Simulation summary

PBEsol gives NiGaO3 in P6_3/mmc (under biaxial strain of +1% in the (11-20) plane, other dimensions fixed) a mean distance to the nearest neighbour of 1.934 Å, a shortest distance from O to its first shell of neighbours of 1.818 Å and a longest distance from O to its first shell of neighbours of 2.046 Å.
HSE06 gives CsLaTe2 in R3m (under uniaxial strain of +2.4% in the [11-20] direction, other dimensions fixed) a mean distance to the nearest neighbour of 3.407 Å, a shortest distance from Cs to its first shell of neighbours of 3.852 Å and a longest distance from Cs to its first shell of neighbours of 3.966 Å.
r2SCAN predicts that Au3Cu in Pm-3m (+2.4% shear strain between [110] and [001]) has a mean distance to the nearest neighbour of 2.812 Å, a shortest distance from Cu to its first shell of neighbours of 2.812 Å and a longest distance from Cu to its first shell of neighbours of 2.860 Å.
r2SCAN gives 2H-YCuO2 in P63/mmc (+1.6% biaxial strain in the (10-10) plane, other dimensions held) a mean distance to the nearest neighbour of 1.954 Å, a shortest distance from Y to its first shell of neighbours of 2.297 Å and a longest distance from Y to its first shell of neighbours of 2.312 Å.
r2SCAN gives SnGe5C2 in R3m (under biaxial strain of +1.5% in the (0001) plane, other dimensions fixed) a mean distance to the nearest neighbour of 2.146 Å, a shortest distance from C to its first shell of neighbours of 1.520 Å and a longest distance from C to its first shell of neighbours of 1.520 Å.
r2SCAN gives chalcopyrite AgInS2 in I-42d (-4.5% biaxial strain in the (001) plane, other dimensions held) a mean distance to the nearest neighbour of 2.433 Å, a shortest distance from S to its first shell of neighbours of 2.425 Å and a longest distance from S to its first shell of neighbours of 2.460 Å.
r2SCAN predicts that MgZnO2 in R-3m (applied [0001]–[11-20] shear of +5.4%) has a mean distance to the nearest neighbour of 2.072 Å, a shortest distance from Zn to its first shell of neighbours of 2.074 Å and a longest distance from Zn to its first shell of neighbours of 2.211 Å.
r2SCAN gives RbNaNb2O6 in Pm (on the lattice of KNaNb2O6) a mean distance to the nearest neighbour of 2.043 Å and a mean distance from the Rb site to its 12 nearest neighbours of 2.865 Å.
r2SCAN gives GaAl2As3 in P3m1 (under biaxial strain of +2% in the (10-10) plane, other dimensions fixed) a mean distance to the nearest neighbour of 2.475 Å, a shortest distance from As to its first shell of neighbours of 2.474 Å and a longest distance from As to its first shell of neighbours of 2.502 Å.
r2SCAN predicts that stannite-type Cu2ZnGeTe4 (under uniaxial strain of +1.5% in the [100] direction, other dimensions fixed) has a mean distance to the nearest neighbour of 2.593 Å, a shortest distance from Cu to its first shell of neighbours of 2.567 Å and a longest distance from Cu to its first shell of neighbours of 2.567 Å.
r2SCAN predicts that W2Ni in Cmmm (with the lattice vectors of W2Mo) has a mean distance to the nearest neighbour of 2.657 Å and a mean distance from the Ni site to its 8 nearest neighbours of 2.719 Å.
r2SCAN+rVV10 predicts that NiC2N2SeS in Cm (under uniaxial strain of +3% in the [010] direction, other dimensions fixed) has a mean distance to the nearest neighbour of 1.432 Å, a shortest distance from N to its first shell of neighbours of 1.162 Å and a longest distance from N to its first shell of neighbours of 1.166 Å.
PBEsol predicts that Ag2AlAsS4 in P1 (+2.4% biaxial strain in the (001) plane, other dimensions held) has a mean distance to the nearest neighbour of 2.336 Å, a shortest distance from S to its first shell of neighbours of 2.212 Å and a longest distance from S to its first shell of neighbours of 2.801 Å.
PBEsol gives Hf2VCN2 in Cm (with the lattice vectors of Nb2VCN2) a mean distance to the nearest neighbour of 2.093 Å and a mean distance from the Hf site to its 6 nearest neighbours of 2.206 Å.
r2SCAN gives W2Ru3Al3 in P-6m2 (with the lattice vectors of W2Ru3Ir3) a mean distance to the nearest neighbour of 2.695 Å and a mean distance from the Al site to its 12 nearest neighbours of 2.721 Å.
PBEsol predicts that Mn2OsSi in Pmmm (on the lattice of Mn2FeSi) has a mean distance to the nearest neighbour of 2.386 Å and a mean distance from the Os site to its 8 nearest neighbours of 2.399 Å.